Simulation summary

We ran DFT-HSE06 on V_As[0] in MgAs2O6 (P-31m, trigonal) (27-atom supercell, referenced to the pure elements) (remark: doubtful: it includes the strain energy of another functional's geometry) and found that its formation energy is 12.65 eV.

When V_Ru[0] (site 1 of 3) in Sc4Ru3Pd (P4/mmm, tetragonal) (32-atom supercell, referenced to the pure elements) is calculated with PET-OMAD-S (machine-learned potential), the formation energy is 1.64 eV.

We ran PET-MAD-S 1.6 (machine-learned potential) on V_Te[0] (site 1 of 6) in Cd2HgTe3 (Cm, monoclinic) (36-atom supercell, referenced to the pure elements) and found that its formation energy is 2.83 eV.

We ran OFR2 on a neutral H interstitial in NbTi2C3 (P-3m1) (24-atom cell, from the pure elements) (remark: doubtful: it includes the strain energy of another functional's geometry) and found that its formation energy is 1.14 eV.

We ran r2SCAN+D3(BJ)-ATM on a neutral Cs vacancy in CsSnF3 (Pnma) (40-atom cell, from the pure elements) (remark: doubtful: it includes the strain energy of another functional's geometry) and found that its formation energy is 5.05 eV.

When Al_Sb[0] (next to 2 Ga and 2 In) in InGa2AlSb4 (P-4m2, tetragonal) (32-atom supercell, referenced to the pure elements) is calculated with DFT-r2SCAN, the formation energy is 1.67 eV.

We ran DFT-r2SCAN on V_Si[0] (site 2 of 2) in LaThPt4Si4 (C2/m, monoclinic) (30-atom supercell, referenced to the pure elements) and found that its formation energy is 2.12 eV.

When As_Te[0] in Cu3AsTe4 (I-42m, tetragonal) (32-atom supercell, referenced to the pure elements) is calculated with SevenNet-l3i5 (machine-learned potential), the formation energy is 0.68 eV.

We ran rev-vdW-DF2 on Ag_Au[0] in SrAu3Ag2 (P6/mmm, hexagonal) (36-atom supercell, referenced to the pure elements) (remark: doubtful: it includes the strain energy of another functional's geometry) and found that its formation energy is 0.28 eV.

We ran SevenNet-0 (machine-learned potential) on Ar_i[0] in Sc3ZnO (Pm-3m, cubic) (40-atom supercell, referenced to the pure elements) and found that its formation energy is 1.46 eV.

When V_Y[0] in K2YBiS4 (P2/m, monoclinic) (32-atom supercell, referenced to the pure elements) is calculated with optB86b-vdW (remark: doubtful: it includes the strain energy of another functional's geometry), the formation energy is 9.69 eV.

When V_Ga[0] (site 2 of 3) in Ga5AlN6 (Pmm2, orthorhombic) (48-atom supercell, referenced to the pure elements) is calculated with DFT-HSE06 (remark: doubtful: it includes the strain energy of another functional's geometry), the formation energy is 7.82 eV.

We ran AM05 on V_Ag[0] in AgAuSn (F-43m, cubic) (24-atom supercell, referenced to the pure elements) (remark: doubtful: it includes the strain energy of another functional's geometry) and found that its formation energy is 0.74 eV.

We ran optB88-vdW on V_Ba[0] in BaLaNiBiO6 (Cm, monoclinic) (40-atom supercell, referenced to the pure elements) (remark: doubtful: it includes the strain energy of another functional's geometry) and found that its formation energy is 8.21 eV.

We ran PBEsol+D3(BJ) on Cd_Ag[0] in RbAg3CdC6N6 (P312, trigonal) (34-atom supercell, referenced to the pure elements) (remark: doubtful: it includes the strain energy of another functional's geometry) and found that its formation energy is 0.66 eV.

We ran BEEF-vdW on V_Ga[0] (site 2 of 4) in Ce2NiGa10 (I4/mmm, tetragonal) (26-atom supercell, referenced to the pure elements) (remark: doubtful: it includes the strain energy of another functional's geometry) and found that its formation energy is -0.62 eV.

When V_Ge[0] (site 1 of 7) in Ge7Si2C3 (Cm, monoclinic) (36-atom supercell, referenced to the pure elements) is calculated with DFT-r2SCAN, the formation energy is 1.09 eV.

When V_Pd[0] (15-fold site) in Pd5Al3 (P63/mcm, hexagonal) (supercell of 32 atoms, under aluminum-rich conditions) is calculated with MACE-MPA-0 (machine-learned potential), the formation energy is 0.48 eV.

We ran r2SCAN+SOC on a neutral Ga vacancy in In4Ga2P3Sb3 (C2) (24-atom cell, from the pure elements) (remark: doubtful: it includes the strain energy of another functional's geometry) and found that its formation energy is 2.69 eV.

When In_Ga[0] (site 2 of 4) in In2Ga2P3As (Pm, monoclinic) (32-atom supercell, referenced to the pure elements) is calculated with DFT-PBEsol, the formation energy is 0.36 eV.

We ran DFT-r2SCAN on V_Pd[0] (next to 8 Pd and 4 Te) in TaPd6Te (P4/mmm, tetragonal) (32-atom supercell, referenced to the pure elements) and found that its formation energy is 0.48 eV.

When Li_i[0] in In5GaN4As2 (Cm, monoclinic) (24-atom supercell, referenced to the pure elements) is calculated with r2SCAN+SOC (remark: doubtful: it includes the strain energy of another functional's geometry), the formation energy is -0.01 eV.

When V_Au[0] (next to 6 Au, 3 In and 5 Sc) in Sc2Au3In (P-3m1, trigonal) (36-atom supercell, referenced to the pure elements) is calculated with r2SCAN+SOC (remark: doubtful: it includes the strain energy of another functional's geometry), the formation energy is 1.38 eV.

We ran DFT-PBEsol on V_S[0] (site 2 of 3) in Al2S3 (dialuminum trisulfide) (C2/m, monoclinic) (supercell of 60 atoms, under aluminum-rich conditions) and found that its formation energy is 1.72 eV.

We ran DFT-HSE06 on V_In[0] (next to 4 In and 8 Ti) in Ti4AgIn3 (I4/mmm, tetragonal) (32-atom supercell, referenced to the pure elements) (remark: doubtful: it includes the strain energy of another functional's geometry) and found that its formation energy is 2.58 eV.

When V_Ta[0] (site 2 of 2) in ZrTa3C4 (R-3m, rhombohedral) (32-atom supercell, referenced to the pure elements) is calculated with PET-OMAD-S (machine-learned potential), the formation energy is 4.85 eV.

When V_Hf[0] (8-fold site) in Hf3Rh4In (R-3m, rhombohedral) (32-atom supercell, referenced to the pure elements) is calculated with DFT-HSE06 (remark: doubtful: it includes the strain energy of another functional's geometry), the formation energy is 2.86 eV.

We ran DFT-r2SCAN on V_In[0] in Sc2In2GaN5 (R-3m, rhombohedral) (30-atom supercell, referenced to the pure elements) and found that its formation energy is 5.09 eV.

We ran DFT-PBEsol on V_Ir[0] in Ir2Al3 (P-3m1, trigonal) (supercell of 45 atoms, under aluminum-rich conditions) and found that its formation energy is -0.30 eV.

When v_N[0] (site 1 of 6) in HfNb3V2N6 (P3m1, trigonal) (48-atom supercell, referenced to the pure elements) is calculated with DFT-r2SCAN, the formation energy is 2.61 eV.

When Al_i[0] in Ga2AlP3 (Cm, monoclinic) (36-atom supercell, referenced to the pure elements) is calculated with DFT-HSE06 (remark: doubtful: it includes the strain energy of another functional's geometry), the formation energy is 4.58 eV.

When V_Y[0] in Y3PdIn5 (P31m, trigonal) (27-atom supercell, referenced to the pure elements) is calculated with PET-OMAD-S (machine-learned potential), the formation energy is 2.84 eV.